Calculated properties

crystal; symmetry; case; functional; remark; result
Ru; P63/mmc, #194; cadmium on a ruthenium site at an I2-type (0001) stacking fault; r2SCAN; "not checked against measurements; the reference site may not be converged"; segregation energy at the site closest to the fault plane (negative = bound) -0.794 eV
the gas-phase dissociative electron attachment e⁻ + MoOCl(NEt2) → MoO(NEt2)⁻ + Cl; -; -; PBE0-D3(BJ)//ωB97X-D3(BJ); "not checked against measurements; a ground state's spin is unsure"; thermochemical reaction threshold ΔE(0 K) 3.82 eV
substitutional nitrogen impurity (N_O) in low-density (5.24 g cm⁻³) amorphous InGaZnO4; -; at an O site originally bonded to Ga at 1.81 Å, Ga at 1.86 Å, Zn at 2.00 Å, Fermi level at the conduction band minimum, against ½N2 and ½O2; r2SCAN; "a learned potential made the glass; not checked against measurements, and a related check on crystals missed; one site in one model; in a larger cell the conduction band may take its electrons"; defect formation energy E^f[X^q] for q = -1 4.54 eV
an extra Na atom in organosilicate glass (SiCOH) with one methyl group to each Si; -; charge 0, mean over cells' lowest sites; r2SCAN+rVV10 on r2SCAN geometries; "not checked against measurements; the glass is a bond-switching model"; "E_sol vs. bulk Na 0.79 eV; incorporation energy relative to an isolated Na atom -0.34 eV"